First-principles data

With harmonic transition-state theory on r2SCAN+rVV10//rev-vdW-DF2, we obtain for the reaction HCl* → Cl* + H* on Mo(110) precovered with 8.0 N per nm² (1.12 nm² cell) (remark: the same calculation in rev-vdW-DF2 missed its lab check on clean surfaces' barriers) a common logarithm of the rate constant of the back reaction in s⁻¹ per site, at 300 °C and unit coverages of -2.0.
With harmonic transition-state theory on rev-vdW-DF2, we obtain for the reaction Ru(EtCp)(dmpd)* → Ru(CH3C(CH)CHC(CH2)CH3)(EtCp)* + H* on Ru(0001) (dmpd: 2,4-dimethylpentadienyl) (remark: this method missed its lab check on barriers) a common logarithm of the rate constant of the back reaction in s⁻¹ per site, at 300 °C and unit coverages of -15.3 and a log10 of the reactive sticking probability at 300 °C of 0.0.